First-principles data

compound	symmetry	method	result
CaRuO4	Pbcn	r2SCAN	single-axis rms displacement u_rms (Ca, 0 K) 0.051 Å; single-axis rms displacement u_rms (Ru, 0 K) 0.036 Å; single-axis rms displacement u_rms (O, 0 K) 0.062 Å
BaCu2Ga	R-3m	r2SCAN	single-axis rms displacement u_rms (Ba, 0 K) 0.045 Å; single-axis rms displacement u_rms (Cu, 0 K) 0.048 Å; single-axis rms displacement u_rms (Ga, 0 K) 0.049 Å